Calculated properties

Ta₂WC₃ (space group No. 186) / PBEsol / formation energy: -0.48 eV per atom
Ta8Mo4AsS23 (space group Cm) / r²SCAN / formation energy: -1.05 eV per atom